Mg2PdO4 in Imma, No. 74, conduction electrons; HSE06 + spin-orbit coupling; S at carrier concentration 1e+18 cm⁻³ and T = 600 K -679 uV/K; S at carrier concentration 1e+19 cm⁻³ and T = 600 K -481 uV/K; S at carrier concentration 1e+20 cm⁻³ and T = 600 K -287 uV/K; S at carrier concentration 1e+21 cm⁻³ and T = 600 K -122 uV/K
strontium selenate in P21/c, No. 14, conduction electrons; HSE06 + spin-orbit coupling; S at carrier concentration 1e+18 cm⁻³ and T = 600 K -497 uV/K; S at carrier concentration 1e+19 cm⁻³ and T = 600 K -302 uV/K; S at carrier concentration 1e+20 cm⁻³ and T = 600 K -127 uV/K